DFT-r2SCAN gives Ni₈SnAs₂ (space group P-1, No. 2) an average Bader charge of Ni of -0.01 e, an average Bader charge of Sn of 0.48 e and an average Bader charge of As of -0.20 e. DFT-r2SCAN predicts that MnNi₂Pt₉ (space group P4/mmm, No. 123) has an average Bader charge of Mn of 1.13 e, an average Bader charge of Ni of 0.54 e and an average Bader charge of Pt of -0.25 e. r2SCAN+rVV10 predicts that C14H18Cl2N2O2Ti (space group Cc) has an average Bader charge of N of -1.36 e, an average Bader charge of H of 0.06 e, an average Bader charge of Ti of 2.22 e, an average Bader charge of C of 0.21 e, an average Bader charge of O of -1.12 e and an average Bader charge of Cl of -0.68 e. r2SCAN+U gives Zn₃Cr₄PaO₁₂ (space group Im-3, No. 204) an average Bader charge of Zn of 1.36 e, an average Bader charge of Cr of 1.93 e, an average Bader charge of Pa of 2.91 e and an average Bader charge of O of -1.23 e. DFT-r2SCAN predicts that TiVAl (space group P6₃/mmc, No. 194) has an average Bader charge of Ti of 0.89 e, an average Bader charge of V of -0.27 e and an average Bader charge of Al of -0.62 e. DFT-r2SCAN predicts that gallium tantalate (space group Pna2₁, No. 33) has an average Bader charge of Ga of 2.05 e, an average Bader charge of Ta of 3.05 e and an average Bader charge of O of -1.28 e. r2SCAN+rVV10 gives CsAgTcCl6 (space group P-31c) an average Bader charge of Cs of 0.90 e, an average Bader charge of Ag of 0.64 e, an average Bader charge of Tc of 1.74 e and an average Bader charge of Cl of -0.55 e. DFT-r2SCAN gives Ba₆Zn₆HfS₁₄ (space group I4/mcm, No. 140) an average Bader charge of Ba of 1.53 e, an average Bader charge of Zn of 0.93 e, an average Bader charge of Hf of 2.25 e and an average Bader charge of S of -1.21 e. r2SCAN+U gives LiCa₂Mn₂Si₅O₁₄(OH) (space group P-1, No. 2) an average Bader charge of Li of 0.91 e, an average Bader charge of Ca of 1.64 e, an average Bader charge of Mn of 1.58 e, an average Bader charge of H of 0.65 e, an average Bader charge of Si of 3.32 e and an average Bader charge of O of -1.64 e. DFT-r2SCAN predicts that potassium hexaboride (space group Pm-3m, No. 221) has an average Bader charge of K of 0.79 e and an average Bader charge of B of -0.13 e. DFT-r2SCAN gives MgSc₃S₄ (space group I4/mmm, No. 139) an average Bader charge of Mg of 1.71 e, an average Bader charge of Sc of 1.63 e and an average Bader charge of S of -1.65 e. DFT-r2SCAN predicts that Ca₃USc₂P₆ (space group C2/m, No. 12) has an average Bader charge of Ca of 1.44 e, an average Bader charge of U of 1.82 e, an average Bader charge of Sc of 1.74 e and an average Bader charge of P of -1.60 e. DFT-r2SCAN gives YNi₄B (space group P6/mmm, No. 191) an average Bader charge of Y of 1.70 e, an average Bader charge of Ni of -0.34 e and an average Bader charge of B of -0.34 e. DFT-r2SCAN predicts that CaLa₃Si₈ (space group P-4m2, No. 115) has an average Bader charge of Ca of 1.38 e, an average Bader charge of La of 1.43 e and an average Bader charge of Si of -0.71 e. DFT-r2SCAN predicts that YNb₂Co₉ (space group R-3m, No. 166) has an average Bader charge of Y of 1.64 e, an average Bader charge of Nb of 0.93 e and an average Bader charge of Co of -0.39 e. DFT-r2SCAN gives FePt2 (space group Immm) an average Bader charge of Fe of 0.90 e and an average Bader charge of Pt of -0.45 e. DFT-r2SCAN gives SrCa₃N₂Br₂ (space group Pm, No. 6) an average Bader charge of Sr of 1.42 e, an average Bader charge of Ca of 1.45 e, an average Bader charge of N of -2.03 e and an average Bader charge of Br of -0.85 e. DFT-r2SCAN predicts that Mg3Rh5Si2 (space group P4/mbm) has an average Bader charge of Mg of 1.61 e, an average Bader charge of Rh of -1.39 e and an average Bader charge of Si of 1.06 e. DFT-r2SCAN gives TlAgRhF₆ (space group P312, No. 149) an average Bader charge of Tl of 0.97 e, an average Bader charge of Ag of 0.89 e, an average Bader charge of Rh of 1.94 e and an average Bader charge of F of -0.63 e. DFT-r2SCAN predicts that ScAu₅ (space group C2/m, No. 12) has an average Bader charge of Sc of 1.74 e and an average Bader charge of Au of -0.35 e. DFT-r2SCAN gives RbCaRu2O8 (space group P-3m1) an average Bader charge of Rb of 0.90 e, an average Bader charge of Ca of 1.66 e, an average Bader charge of Ru of 2.22 e and an average Bader charge of O of -0.88 e. DFT-r2SCAN predicts that Nb₂O₂(Se₂O₅)(SeO₃)₂ (space group Pc, No. 7) has an average Bader charge of Nb of 2.92 e, an average Bader charge of Se of 2.17 e and an average Bader charge of O of -1.12 e. DFT-r2SCAN gives Y₃Au₄Si₂ (space group C2/m, No. 12) an average Bader charge of Y of 1.84 e, an average Bader charge of Au of -1.28 e and an average Bader charge of Si of -0.20 e. r2SCAN+U+rVV10 predicts that vacancy-ordered double perovskite cesium hexachlorotungstate(IV) has an average Bader charge of Cs of 0.88 e, an average Bader charge of W of 2.13 e and an average Bader charge of Cl of -0.65 e. r2SCAN+rVV10 gives C20H22N4O6S2 (space group P-1) an average Bader charge of C of 0.22 e, an average Bader charge of H of 0.15 e, an average Bader charge of O of -1.28 e, an average Bader charge of N of -0.61 e and an average Bader charge of S of 1.26 e. DFT-r2SCAN predicts that Ir2NiGe (space group Fmmm) has an average Bader charge of Ir of -0.45 e, an average Bader charge of Ni of 0.21 e and an average Bader charge of Ge of 0.68 e. r2SCAN+U predicts that cobalt(II) pyrophosphate (space group P-1, No. 2) has an average Bader charge of Co of 1.50 e, an average Bader charge of P of 3.91 e and an average Bader charge of O of -1.54 e. r2SCAN+rVV10 gives BaLa₄Sb₅ (space group Immm, No. 71) an average Bader charge of Ba of 1.26 e, an average Bader charge of La of 1.60 e and an average Bader charge of Sb of -1.53 e. r2SCAN+rVV10 predicts that Cs₃Dy₂YS₆ (space group C2/m, No. 12) has an average Bader charge of Cs of 0.79 e, an average Bader charge of Dy of 1.97 e, an average Bader charge of Y of 2.04 e and an average Bader charge of S of -1.39 e. DFT-r2SCAN predicts that Cu₂PdIn (space group F-43m, No. 216) has an average Bader charge of Cu of 0.02 e, an average Bader charge of Pd of -0.60 e and an average Bader charge of In of 0.56 e. DFT-r2SCAN gives WNi₄Ir (space group F-43m, No. 216) an average Bader charge of W of 1.07 e, an average Bader charge of Ni of -0.09 e and an average Bader charge of Ir of -0.69 e. DFT-r2SCAN predicts that YAu₄Si₂ (space group Cmmm, No. 65) has an average Bader charge of Y of 1.84 e, an average Bader charge of Au of -0.69 e and an average Bader charge of Si of 0.46 e.